First-principles data

With r2SCAN+rVV10, we obtain for triclinic CdBiSb (cadmium bismuth antimonide) (space group P1, triclinic) an interband ε2 (3 eV) of 11 and an interband ε2 (5 eV) of 4.7.
With DFT (r2SCAN), we obtain for Heusler Ni2NbAl an interband ε2 (3 eV) of 23 and an interband ε2 (5 eV) of 6.8.
With DFT (r2SCAN), we obtain for orthorhombic Mg-Pt-Cu compound MgPt2Cu (space group Cmmm, orthorhombic) an interband ε2 (0.5 eV) of 39, an interband ε2 (0.75 eV) of 30, an interband ε2 (1 eV) of 22, an interband ε2 (1.25 eV) of 17, an interband ε2 (1.5 eV) of 16 and an interband ε2 (2 eV) of 17.
Calculations on tetragonal Ti-Nb-Fe compound Ti3NbFe4 (space group P4/mmm, tetragonal) with DFT (r2SCAN) yield an interband ε2 (3 eV) of 20 and an interband ε2 (5 eV) of 9.7.
With DFT (r2SCAN), we obtain for tetragonal Ca2Pd3P4 (calcium palladium phosphide) (space group I4/mmm, tetragonal) an interband ε2 (0.5 eV) of 37, an interband ε2 (0.75 eV) of 37, an interband ε2 (1 eV) of 27, an interband ε2 (1.25 eV) of 21, an interband ε2 (1.5 eV) of 19 and an interband ε2 (2 eV) of 12.
With DFT (r2SCAN), we obtain for hexagonal Ca-Ga-Al compound CaGaAl (space group P63mc, hexagonal) an interband ε2 (0.5 eV) of 6.4, an interband ε2 (0.75 eV) of 1.5, an interband ε2 (1 eV) of 1.1, an interband ε2 (1.25 eV) of 12, an interband ε2 (1.5 eV) of 27 and an interband ε2 (2 eV) of 47.
Calculations on Sc2RhSi3 (space group P63/mmc) with DFT (r2SCAN) yield an interband ε2 (0.5 eV) of 38, an interband ε2 (0.75 eV) of 25, an interband ε2 (1 eV) of 21, an interband ε2 (1.25 eV) of 24, an interband ε2 (1.5 eV) of 25 and an interband ε2 (2 eV) of 24.
Calculations on monoclinic Ca-Pt-Al compound CaPtAl11 (space group C2/m, monoclinic) with DFT (r2SCAN) yield an interband ε2 (0.5 eV) of 163, an interband ε2 (0.75 eV) of 105, an interband ε2 (1 eV) of 76, an interband ε2 (1.25 eV) of 57, an interband ε2 (1.5 eV) of 44 and an interband ε2 (2 eV) of 29.